formula; system; method; remark; result
gaseous CrO2(NMe2)2⁺; doublet, cation of: bis(dimethylamido)dioxochromium; ωB97X-D3(BJ); -; zero-point energy 4.639 eV
HCOO adsorbed on Ru(10-15) precovered with 5.9 C2H5 per nm²; 1.35 nm² cell; rev-vdW-DF2; "this method missed its lab check on clean surfaces; the layer rearranges into a higher form than its reference, and a lower one may exist; the layer has a lower arrangement that the search missed; the search may have missed a lower arrangement of the layer"; "formation energy (against H2O(g), CH4(g) and H2(g)) 0.92 eV; change in adsorption energy from the clean surface (positive if weaker) 0.87 eV"